DFT results

Within GGA-PBEsol, O substituting for N (next to 6 Al) in Al3GaN4 (Pm-3m) (1 in 16) (remark: doubtful) is found to have a total spin moment per cell of 0.329 μB and a largest atomic spin magnetic moment of 0.023 μB.

In on the Si site in GeSi<sub>2</sub>O<sub>6</sub> (C2) (1 in 8) was studied in RPBE, where its total spin moment per cell equals 1 μB and its largest atomic spin magnetic moment equals 0.168 μB.

A neutral Pb vacancy in PbF4 (I4/mmm) (25-atom cell) was studied in r2SCAN+rVV10, where its total spin moment per cell equals 4 μB and its largest atomic spin magnetic moment equals 0.959 μB.

Within HSE, Cl substituting for Se (site 1 of 4) in HfSSe (P3m1) (8.33% Cl) (remark: doubtful) is found to have a total spin moment per cell of 0.500 μB and a largest atomic spin magnetic moment of 0.116 μB.

Within optB86b-vdW, Ge on the B site in a sheet of boron monophosphide (1 in 16) (remark: doubtful) is found to have a total spin moment per cell of 0.986 μB.

Within GGA-PBEsol, a neutral Zn vacancy in Mg5ZnO6 (Amm2) (48-atom cell) (remark: doubtful: the moment doesn't fit the electron count, so bands are partly filled on this k-mesh) is found to have a total spin moment per cell of 1.093 μB and a largest atomic spin magnetic moment of 0.152 μB.

A neutral Te vacancy (site 3 of 3) in WMoSTe3 (P3m1) (24-atom cell) was studied in DFT-LDA, where its total spin moment per cell equals 0.090 μB and its largest atomic spin magnetic moment equals 0.028 μB.

Within PBE+D3(BJ), Bi on the Mo site in WMoS<sub>4</sub> (P-6m2) (1 in 4) (remark: doubtful) is found to have a total spin moment per cell of 0.080 μB and a largest atomic spin magnetic moment of 0.018 μB.

Within GGA-PBE, P substituting for C (site 5 of 5) in SiC (P3m1) (1 in 20) (remark: doubtful) is found to have a total spin moment per cell of 0.210 μB and a largest atomic spin magnetic moment of 0.005 μB.

Within vdW-DF-cx, a neutral As vacancy (site 2 of 6) in GaAlAs2 (Cm) (36-atom cell) (remark: doubtful) is found to have a total spin moment per cell of 0.001 μB and a largest atomic spin magnetic moment of 0.000 μB.

Na on the Sr site in cubic strontium difluoride (Fm-3m) (1 in 8) was studied in vdW-DF-C09, where its total spin moment per cell equals 1 μB and its largest atomic spin magnetic moment equals 0.103 μB.

Within GGA-PBEsol, a neutral vacancy on the Cr sublattice in O3-sodium chromium oxide (28-atom cell) (remark: not the ground state) is found to have a total spin moment per cell of 15 μB and a largest atomic spin magnetic moment of 2.438 μB.

A neutral vacancy on the Al sublattice in wurtzite aluminum monophosphide (36-atom cell) was studied in r²SCAN (remark: doubtful: the moment doesn't fit the electron count, so bands are partly filled on this k-mesh), where its total spin moment per cell equals 1.5 μB and its largest atomic spin magnetic moment equals 0.300 μB.

Within rVV10, In on the Ge site in germanium disulphide (Ibam) (under -2.4% of biaxial strain in the (001) plane, 1 in 12) (remark: doubtful: the moment doesn't fit the electron count, so bands are partly filled on this k-mesh) is found to have a total spin moment per cell of 0.757 μB and a largest atomic spin magnetic moment of 0.065 μB.

Within GGA-PBE, Zn on the Ga site (site 2 of 2) in InGa<sub>2</sub>Al<sub>3</sub>N<sub>6</sub> (Cm) (1 in 6) (remark: doubtful: the moment doesn't fit the electron count, so bands are partly filled on this k-mesh) is found to have a total spin moment per cell of 0.689 μB and a largest atomic spin magnetic moment of 0.119 μB.

Within DFT-LDA, Ti on the Sb site in tetradymite-type Sb<sub>2</sub>SeTe<sub>2</sub> (3.85% Ti) (remark: doubtful: the moment doesn't fit the electron count, so bands are partly filled on this k-mesh) is found to have a total spin moment per cell of 0.749 μB and a largest atomic spin magnetic moment of 0.552 μB.

Within AM05, N on the O site (site 2 of 6) in Hf<sub>3</sub>ZrO<sub>8</sub> (Pmm2) (12.5% N) (remark: doubtful: the moment doesn't fit the electron count, so bands are partly filled on this k-mesh) is found to have a total spin moment per cell of 0.624 μB and a largest atomic spin magnetic moment of 0.316 μB.

A neutral vacancy on the Al sublattice (next to 1 Al and 3 Se) in a sheet of Al<sub>2</sub>SeS (36-atom cell) was studied in GGA-PBEsol, where its total spin moment per cell equals 1 μB and its largest atomic spin magnetic moment equals 0.047 μB.

A neutral vacancy on the In sublattice (next to 1 In and 3 S) in a sheet of In<sub>2</sub>SeS (36-atom cell) was studied in GGA-PBE, where its total spin moment per cell equals 1 μB and its largest atomic spin magnetic moment equals 0.109 μB.

Within DFT-LDA, a neutral vacancy on the Ge sublattice (site 3 of 5) in Ge<sub>5</sub>SiN<sub>8</sub> (Pm) (28-atom cell) is found to have a total spin moment per cell of 4 μB and a largest atomic spin magnetic moment of 0.561 μB.

Within PBE+U, a neutral interstitial Li atom in corundum-type chromic oxide (40-atom cell) (remark: doubtful) is found to have a total spin moment per cell of 0.010 μB and a largest atomic spin magnetic moment of 2.975 μB.

Within r²SCAN, Se on the Cl site in B2 muriate of potash (Pm-3m) (1 in 16) is found to have a total spin moment per cell of 0.995 μB.

Within GGA-PBEsol, a neutral vacancy on the Sn sublattice (site 2 of 2) in tritin tetranitride (P31c) (28-atom cell) is found to have a total spin moment per cell of 4 μB and a largest atomic spin magnetic moment of 0.911 μB.

Within GGA-PBEsol, a neutral vacancy on the F sublattice in Y<sub>2</sub>H<sub>6</sub>P<sub>3</sub>F<sub>3</sub> (P321) (42-atom cell) is found to have a total spin moment per cell of 1 μB and a largest atomic spin magnetic moment of 0.305 μB.

N on the O site in stishovite (silicon(IV) oxide) (P4<sub>2</sub>/mnm) (under +1% of biaxial strain in the (001) plane, 6.25% N) was studied in r²SCAN, where its total spin moment per cell equals 1 μB and its largest atomic spin magnetic moment equals 0.592 μB.

Within DFT-LDA, Sb on the Ti site in ordered inverse spinel dizinc titanate (1 in 4) (remark: doubtful: the moment doesn't fit the electron count, so bands are partly filled on this k-mesh) is found to have a total spin moment per cell of 0.874 μB and a largest atomic spin magnetic moment of 0.389 μB.

Within GGA-PBE, a neutral vacancy on the Pb sublattice in dicalcium lead tetraoxide (Pbam) (28-atom cell) is found to have a total spin moment per cell of 4.001 μB and a largest atomic spin magnetic moment of 0.580 μB.

Within TPSS, N on the O site (next to 3 Mg and 1 Zn) in MgZn<sub>2</sub>O<sub>3</sub> (P3m1) (16.7% N) is found to have a total spin moment per cell of 0.975 μB and a largest atomic spin magnetic moment of 0.700 μB.

Within r²SCAN, As on the S site in rhombohedral dichromium trisulfide (1 in 18) is found to have a total spin moment per cell of 1.028 μB and a largest atomic spin magnetic moment of 2.999 μB.

A neutral vacancy on the Sn sublattice in zinc-blende SiSn (32-atom cell) was studied in GGA-PBEsol (remark: doubtful: the moment doesn't fit the electron count, so bands are partly filled on this k-mesh), where its total spin moment per cell equals 0.535 μB and its largest atomic spin magnetic moment equals 0.019 μB.

Mn on the Ni site (site 3 of 3) in CuNiS<sub>2</sub> (P3m1) (1 in 9) was studied in GGA-PBEsol (remark: doubtful), where its total spin moment per cell equals 1.75 μB.

Pt on the Li site in B1 lithium chloride (1 in 16) was studied in r²SCAN, where its total spin moment per cell equals 1 μB and its largest atomic spin magnetic moment equals 0.707 μB.